Calculations on the initial uptake of PCl3 with no inhibitor on Si0.5Ge0.5(100)-(2×1), with one H on each dimer atom versus amorphous SiO2 with 4.1 OH per nm² (precursor at 10 Pa) with transition-state theory on optB88-vdW//r2SCAN+rVV10 (no better than guessing on published processes) (remark: r2SCAN+rVV10 missed its lab check on sticking probabilities; first steps on ideal surfaces, not a film's selectivity; one patch of a glass that a learned potential made; the limits are for a further step that takes 1 s or no time; the slab has a lower form; this approach missed its lab check on selectivity; uptake on H-terminated SiGe may be too low) yield a lower bound on log10 of the ratio of the uptake rate on H-terminated SiGe to that on SiO$_2$ at 400 °C of -2.7, a lower bound on log10 of the ratio of the uptake rate on H-terminated SiGe to that on SiO$_2$ at 500 °C of -2.8, a lower bound on log10 of the ratio of the uptake rate on H-terminated SiGe to that on SiO$_2$ at 600 °C of -3.9, a log10 relative uptake rate on H-terminated SiGe vs. SiO$_2$ at 400 °C (upper limit) of -0.4, a log10 relative uptake rate on H-terminated SiGe vs. SiO$_2$ at 500 °C (upper limit) of -0.4 and a log10 relative uptake rate on H-terminated SiGe vs. SiO$_2$ at 600 °C (upper limit) of -0.3.